formula, symmetry, system, method, remark, result
antiperovskite Sr3SnO, "Pm-3m, no. 221", -, GAM, -, shear modulus (VRH average) 30.04 GPa; Young's modulus E in the Hill approximation 71.02 GPa; C11 66.08 GPa; C12 22.80 GPa; C44 37.42 GPa; ν_H 0.182
Cd2HgZn2Te5 (cadmium mercury zinc telluride), "R3m, no. 160", "ordered, space group R3m, 30% unlike pairs", PET-OMat-S (machine-learned potential), -, shear modulus (VRH average) 15.46 GPa; Young's modulus E in the Hill approximation 40.65 GPa; C11 59.88 GPa; C12 25.84 GPa; C13 22.49 GPa; C33 67.98 GPa
YBO3, R-3c, -, SevenNet-l3i5 (machine-learned potential), -, shear modulus (VRH average) 53.59 GPa; Young's modulus E in the Hill approximation 142.1 GPa; C11 245.6 GPa; C12 113.2 GPa; C13 97.81 GPa; C33 156.3 GPa
BaAu2HfSe4 (barium gold hafnium selenide), "I222, no. 23", -, PET-OMAD-S (machine-learned potential), -, shear modulus (VRH average) 5.96 GPa; Young's modulus E in the Hill approximation 16.89 GPa; ν_H 0.416; longitudinal sound speed in the polycrystalline material 2.304 km/s; v_t (polycrystal) 0.875 km/s; θ_D from the mean sound velocity 98.10 K
NbRu7, Fm-3m, -, GFN1-xTB (tight binding), -, shear modulus (VRH average) 142.5 GPa; Young's modulus E in the Hill approximation 349.5 GPa; C11 332.9 GPa; C12 152.9 GPa; C44 193.9 GPa; ν_H 0.226
Sc-Ir-Ga compound Sc5IrGa2, "I4/mmm, no. 139", constrained to the Ti5IrGa2 lattice, MACE-MPA-0 (machine-learned potential), -, shear modulus (VRH average) 38.56 GPa; Young's modulus E in the Hill approximation 108.0 GPa; C11 262.6 GPa; C12 118.8 GPa; C13 167.2 GPa; C33 197.1 GPa
Ru-Cu-Al compound RuCu3Al4, "P4/mmm, no. 123", -, MACE-MPA-0 (machine-learned potential), -, shear modulus (VRH average) 50.09 GPa; Young's modulus E in the Hill approximation 135.0 GPa; C11 235.2 GPa; C12 69.67 GPa; C13 131.1 GPa; C33 196.6 GPa
TiFeAs, P-62m, -, DFT (r2SCAN), "doubtful: the cells may be in different spin or electronic states, so their differences needn't come from the stated change", shear modulus (VRH average) 102.4 GPa; Young's modulus E in the Hill approximation 262.6 GPa; C11 331.2 GPa; C12 126.3 GPa; C13 141.2 GPa; C33 326.7 GPa
ordered NbSe0.5S0.5, "Fmm2, no. 42", -, SevenNet-l3i5 (machine-learned potential), -, shear modulus (VRH average) 46.10 GPa; Young's modulus E in the Hill approximation 124.8 GPa; highest zone-center phonon frequency of the computed cell 275.9 cm^-1; energy difference ΔE with respect to the Pmm2 arrangement having 25% dissimilar-atom pairs 9.238 meV per atom; ν_H 0.354; longitudinal sound speed in the polycrystalline material 5.348 km/s
Fe-Pb compound Fe7Pb, "I4/mmm, no. 139", -, EAM (force field), -, shear modulus (VRH average) 52.06 GPa; Young's modulus E in the Hill approximation 139.1 GPa; C11 240.8 GPa; C12 93.09 GPa; C13 124.0 GPa; C33 144.0 GPa
V6O (vanadium oxide), "P-31m, no. 162", -, PET-OMat-S (machine-learned potential), -, shear modulus (VRH average) 39.53 GPa; Young's modulus E in the Hill approximation 102.1 GPa; C11 151.3 GPa; C12 57.90 GPa; C13 42.16 GPa; C33 147.5 GPa
PbMnMgF6 (lead manganese magnesium fluoride), "P312, no. 149", -, PET-OMat-S (machine-learned potential), -, shear modulus (VRH average) 25.84 GPa; Young's modulus E in the Hill approximation 68.27 GPa; C11 104.9 GPa; C12 52.75 GPa; C13 49.20 GPa; C33 72.44 GPa
Sr2Ni2As2N, "C2/m, no. 12", -, SevenNet-l3i5 (machine-learned potential), -, shear modulus (VRH average) 19.19 GPa; Young's modulus E in the Hill approximation 52.10 GPa; ν_H 0.357; longitudinal sound speed in the polycrystalline material 3.985 km/s; v_t (polycrystal) 1.877 km/s; θ_D from the mean sound velocity 232.2 K
La-Re-In compound LaReIn5, "P4/mmm, no. 123", -, MACE-MPA-0 (machine-learned potential), -, shear modulus (VRH average) 37.25 GPa; Young's modulus E in the Hill approximation 93.72 GPa; C11 119.6 GPa; C12 31.52 GPa; C13 48.59 GPa; C33 86.60 GPa
Fe-Ni-Al compound Fe4NiAl5, "P4/mmm, no. 123", -, MACE-MPA-0 (machine-learned potential), -, shear modulus (VRH average) 93.51 GPa; Young's modulus E in the Hill approximation 233.1 GPa; C11 221.8 GPa; C12 125.0 GPa; C13 114.9 GPa; C33 224.9 GPa
BiInO3 (bismuth indium oxide), "Pnma, no. 62", -, DFT (r2SCAN), -, shear modulus (VRH average) 60.23 GPa; Young's modulus E in the Hill approximation 159.3 GPa; ν_H 0.322; longitudinal sound speed in the polycrystalline material 5.063 km/s; v_t (polycrystal) 2.594 km/s